Calculated properties

1. Ag1 Mg4 Pd2 Rh1 (space group R-3m, No. 166), (11-20) biaxial strain, ε = +3%: vdW-DF2 computed energy gap 0.00 eV
2. S1 Se3 Sn1 Zr1 (space group P21/m, No. 11): rev-vdW-DF2 enthalpy of formation -0.88 eV per atom
3. In2 Se8 Zn5 (space group I-4m2, No. 119), constrained to the Zn5In2S8 lattice: GGA-PBEsol computed direct gap E_g,dir 1.248 eV
4. Au2 In3 Pt1 (space group P4/mmm, No. 123), constrained to the Mg3PtAu2 lattice: OFR2 density of electronic states g(E) within roughly 0.2 eV on either side of the Fermi level 0.263 states/eV per atom